Calculated properties

MnTaSe2Te2 [P-6m2, No. 187] was studied in HSE03 (remark: not the ground state), where its net magnetic moment μ equals 0.61 Bohr magnetons per atom.
AlCoNi [P3m1, No. 156] (using the FeCoNi cell parameters) was studied in GGA-PBEsol, where its net magnetic moment μ equals 0.47 Bohr magnetons per atom.
Within GGA-PBE, Ti2VSnSe8 [P-3m1, No. 164] is found to have a net magnetic moment μ of 0.09 Bohr magnetons per atom.
Within GGA-PBE, Fe3Co2Ni [P4/mmm, No. 123] (+2% uniaxial strain parallel to [001]) is found to have a net magnetic moment μ of 2.03 Bohr magnetons per atom.
Within LDA (VWN), GdCo3B2 [P6/mmm, No. 191] (+3% uniaxial strain parallel to [0001]) is found to have a net magnetic moment μ of 1.15 Bohr magnetons per atom. As measured, unstrained GdCo3B2 (P6/mmm) has a saturation moment per atom of 1.15 μB.
Within LDA, MnCoNi2B2 [Fmm2, No. 42] is found to have a net magnetic moment μ of 0.41 Bohr magnetons per atom.
zinc manganite [Imma, No. 74] (+0.5% biaxial strain parallel to (001)) was studied in GGA-PBE, where its net magnetic moment μ equals 0.29 Bohr magnetons per atom.
Within GGA-PBE, MnFe2 [P-3m1] is found to have a net magnetic moment μ of 1.71 Bohr magnetons per atom.